At the r2SCAN-D4//ωB97X-D3(BJ) level, gaseous Te(NHMe)(NEtMe) (name: (ethylmethylamido)(methylamido)tellurium) (remark: not checked against measurements; the ion is at best metastable) shows an adiabatic ionization energy of 6.78 eV. At the CCSD(T)//ωB97X-D3(BJ) level, gaseous RhI4 (name: rhodium tetraiodide) (remark: not checked against measurements; a ground state's spin is unsure; this method's vertical and adiabatic electronic energies are in an impossible order, so at least one is poor) shows an IE_ad (rearranged cation structure) of 8.68 eV. At the ωB97M-V//ωB97X-D3(BJ) level, gaseous MoF4(hmds) (name: (bis(trimethylsilyl)amido)tetrafluoromolybdenum) (remark: not checked against measurements) shows an adiabatic ionization energy of 7.65 eV. According to r2SCAN-D4//ωB97X-D3(BJ), gaseous Zn(NMe2) (name: (dimethylamido)zinc) (remark: not checked against measurements; the ion is at best metastable) has an adiabatic ionization energy of 7.16 eV. At the ωB97M-V//ωB97X-D3(BJ) level, gaseous WOCl4(thf) (name: tetrachlorooxo(tetrahydrofuran)tungsten) (remark: not checked against measurements) shows an adiabatic ionization energy of 9.56 eV, an electron affinity (vertical) of 3.15 eV, an adiabatic electron affinity of 3.44 eV and an anion VDE of 3.66 eV. At the B2GP-PLYP-D3(BJ)//ωB97X-D3(BJ) level, gaseous CuF(hfac) (name: fluoro(hexafluoroacetylacetonato)copper) (remark: not checked against measurements; a ground state's spin is unsure) shows an adiabatic ionization energy of 10.25 eV. At the B2GP-PLYP-D3(BJ)//ωB97X-D3(BJ) level, gaseous Cr(CO)4(PH3) (name: tetracarbonyl(phosphine)chromium) (remark: not checked against measurements; the double hybrid and the other functionals disagree; a ground state's spin is unsure; spin-contaminated; this method's vertical and adiabatic electronic energies are in an impossible order, so at least one is poor) shows an adiabatic ionization energy of 8.63 eV. According to ωB97M-V//ωB97X-D3(BJ), gaseous Si(OMe)2(Me-amd) (name: (N,N'-dimethylacetamidinato)dimethoxosilicon) (remark: not checked against measurements) has an adiabatic ionization energy of 4.25 eV.